DFT results

Crystal & Space group & Method & Electron effective mass [m_e] \\
\hline
NbYO$_{4}$ & Cmmm & vdW-DF-C09 & 0.83 \\